## oxidative addition step Rh(acac)(CO) (g) + HCl (g) → RhH(acac)Cl(CO) (g), acac: acetylacetonate
PW6B95-D3(BJ)//ωB97X-D3(BJ) results
remark: the same calculation in ωB97M-V missed its lab check on transition metals' reaction enthalpies
reaction enthalpy at 298 K: -111.5 kJ/mol

## gas-phase reaction Ir(iPr-amd)3 + H2O → Ir(OH)(iPr-amd)2 + HiPr-amd, iPr-amd: N,N'-diisopropylacetamidinato
PBE0-D3(BJ) results
remark: not checked against measurements
reaction enthalpy at 298 K: 119.5 kJ/mol
reaction entropy at 298 K and 1 bar: 86 J/(mol K)

## gas-phase reaction cyclo[C(CH3)CH2CH2CHCHCH] → cyclo[C(CH3)CHCH2CHCHCH] + H
PBE0-D3(BJ) results
remark: not checked against measurements
reaction enthalpy at 298 K: 299.6 kJ/mol
reaction entropy at 298 K and 1 bar: 116 J/(mol K)

## oxidative addition Rh(CH2CHCH2)(CO)2(g) + SiH2Cl2(g) → Rh(CH2CHCH2)(SiH2Cl)Cl(CO)2(g)
r2SCAN-D4//ωB97X-D3(BJ) results
remark: the same calculation in ωB97M-V missed its lab check on transition metals' reaction enthalpies; a species has a lower, rearranged form
reaction enthalpy at 298 K: 15.3 kJ/mol

## gas-phase reaction AsH2(tBu) + HF → AsH2F + isobutane
ωB97M-V//PBE0-D3(BJ) results
reaction enthalpy at 298 K: -19.9 kJ/mol
Gibbs energy of reaction at 298 K and 1 bar: -26 kJ/mol
Gibbs energy of reaction at 500 K and 1 bar: -30 kJ/mol
Gibbs energy of reaction at 700 K and 1 bar: -32 kJ/mol

## gas-phase reaction SiI3N(C(CH3)(NCH(CH3)2))(CH(CH3)2) → SiI3NHCH(CH3)2 + CH3CH(CH3)NCCH2
CCSD(T)//PBE0-D3(BJ) results
remark: not checked against measurements
reaction enthalpy at 298 K: 148.1 kJ/mol

## gas-phase reaction SiH2(NEt2)2 + NH3 → SiH(NH2)(NEt2)2 + H2
PBE0-D3(BJ) results
reaction enthalpy at 298 K: -52.6 kJ/mol
reaction entropy at 298 K and 1 bar: -39 J/(mol K)

## gas-phase reaction Pt(MeCp)Me3 + H2O → Pt(MeCp)Me2(OH) + CH4
CCSD(T)//PBE0-D3(BJ) results
remark: not checked against measurements
reaction enthalpy at 298 K: 34.4 kJ/mol

## gas-phase reaction SiF3(NHtBu) → SiF3(NH2) + Me2C=CH2
r2SCAN-D4//PBE0-D3(BJ) results
remark: not checked against measurements
reaction enthalpy at 298 K: 65.3 kJ/mol

## the gas-phase reaction SeHBr → Se + HBr
ωB97M(2)//PBE0-D3(BJ) results
remark: not checked against measurements
reaction enthalpy at 298 K: 159.8 kJ/mol

## gas-phase reaction GeH3(OiPr) → GeH2 + iPrOH
CCSD(T)//PBE0-D3(BJ) results
remark: not checked against measurements
reaction enthalpy at 298 K: 170.1 kJ/mol

## gas-phase reaction SiCl3CH2CHCH2 → SiCl3CHCHCH2 + H
CCSD(T)//PBE0-D3(BJ) results
remark: not checked against measurements
reaction enthalpy at 298 K: 359.2 kJ/mol

## the gas-phase ligand exchange MoH2Cp2 + Al(CH3)3 → MoH2(CH3)Cp + Al(CH3)2Cp
ωB97M-V//ωB97X-D3(BJ) results
remark: not checked against measurements
reaction enthalpy at 298 K: 237.8 kJ/mol
Gibbs energy of reaction at 100 °C and 1 bar: 220.5 kJ/mol
Gibbs energy of reaction at 200 °C and 1 bar: 215.4 kJ/mol
Gibbs energy of reaction at 300 °C and 1 bar: 210.2 kJ/mol
Gibbs energy of reaction at 400 °C and 1 bar: 204.9 kJ/mol

## gas-phase reaction Y(nPr)3 → YH(nPr)2 + propene
r2SCAN-D4//PBE0-D3(BJ) results
remark: not checked against measurements
reaction enthalpy at 298 K: 110.1 kJ/mol

## gas-phase reaction CoCp(CO) + Si(OH)(NH2)3 → CoH(OSi(NH2)3)Cp(CO), second reactant: a molecular model of a silanol on nitride; surface modeled: silicon nitride
ωB97M-V//ωB97X-D3(BJ) results
remark: not checked against measurements
reaction enthalpy at 298 K: 37.5 kJ/mol
Gibbs energy of reaction at 100 °C and 1 bar: 114.2 kJ/mol
Gibbs energy of reaction at 200 °C and 1 bar: 135.9 kJ/mol
Gibbs energy of reaction at 300 °C and 1 bar: 157.6 kJ/mol
Gibbs energy of reaction at 400 °C and 1 bar: 179.3 kJ/mol

## CuCl + SiH3 → Cu + SiH3Cl abstraction channel in the gas phase
PBE0-D3(BJ)//ωB97X-D3(BJ) results
remark: the same calculation in ωB97M-V missed its lab check on transition metals' reaction enthalpies
reaction enthalpy at 298 K: -94.3 kJ/mol

## gas-phase reaction Ru(CO)5 → Ru(CO)4 + CO
CCSD(T)//PBE0-D3(BJ) results
remark: the same calculation in ωB97M-V missed its lab check
reaction enthalpy at 298 K: 124.1 kJ/mol

## gas-phase reaction NH2CH2CH2NH2 → 2 CH2NH2
PBE0-D3(BJ) results
remark: not checked against measurements
reaction enthalpy at 298 K: 298.2 kJ/mol
reaction entropy at 298 K and 1 bar: 183 J/(mol K)

## gas-phase reaction Sc(acac)3 → Sc(CH3C(O)CHCO)(acac)2 + CH3, acac: acetylacetonate
r2SCAN-D4//PBE0-D3(BJ) results
remark: not checked against measurements
reaction enthalpy at 298 K: 354.3 kJ/mol

## gas-phase reaction Al(hfac)(CH3)2 → Al(hfac)(CH2) + CH4, hfac: hexafluoroacetylacetonate
r2SCAN+rVV10//PBE0-D3(BJ) results
remark: not checked against measurements; a ground state's spin is unsure
reaction enthalpy at 298 K: 218.3 kJ/mol

## gas-phase reaction BCl2(NHiPr) → BHCl2 + HN=CMe2
CCSD(T)//PBE0-D3(BJ) results
remark: not checked against measurements
reaction enthalpy at 298 K: 211.1 kJ/mol

## gas-phase reaction SiH3N(C(CH3)(NCH(CH3)2))(CH(CH3)2) → HiPr-amd + SiH2, HiPr-amd: N,N'-diisopropylacetamidine
r2SCAN-D4//PBE0-D3(BJ) results
remark: not checked against measurements
reaction enthalpy at 298 K: 283.4 kJ/mol

## gas-phase reaction AlH(CH3)Cl → Al(CH3)Cl + H
r2SCAN+rVV10//PBE0-D3(BJ) results
remark: not checked against measurements
reaction enthalpy at 298 K: 334.8 kJ/mol

## AlCl3 + N2H4 → Al(NH2NH)Cl2 + HCl (gas-phase protonolysis)
ωB97M-V//ωB97X-D3(BJ) results
reaction enthalpy at 298 K: 39.5 kJ/mol
Gibbs energy of reaction at 100 °C and 1 bar: 42.7 kJ/mol
Gibbs energy of reaction at 200 °C and 1 bar: 43.2 kJ/mol
Gibbs energy of reaction at 300 °C and 1 bar: 43.6 kJ/mol
Gibbs energy of reaction at 400 °C and 1 bar: 43.7 kJ/mol